Crystal & Space group & Method & Computed electronic band gap of a single layer [eV] & Computed smallest direct gap of the isolated layer [eV] \\
\hline
CoAlCl$_{6}$ & C2 & r2SCAN+U+rVV10 & 2.57 & 2.59 \\